Compound, Symmetry, System, Functional, Remark, Work function [eV]
(100) Sr₂Cu₂Zn surface, #71, film thickness 6.3 Å, hybrid DFT (HSE06), -, 2.64
Hf2ZnC, R-3m, "(11-20) surface, 4.9 Å film", SG4, -, 3.47
(001) Au₆Ag₅Ge surface, #71, film thickness 12.2 Å, DFT (r2SCAN), "doubtful: the k-mesh, or the interpolation on it, may be too coarse", 4.62
(100) Zr₅GaSn₂ surface, #140, film thickness 11.1 Å, hybrid DFT (HSE06), -, 4.11
(110) Ca₂PdAu surface, #225, film thickness 7.5 Å, DFT (r2SCAN), -, 2.97
SrNbIr, P4/nmm, "(100) surface, 4.5 Å film", DFT-PBEsol, -, 2.55
(101) TiAu₂ surface, #139, film thickness 15.8 Å, DFT (r2SCAN), -, 4.88
(010) Sr₃Pd₂Sn₃ surface, #12, film thickness 7.0 Å, HSE12s, -, 3.58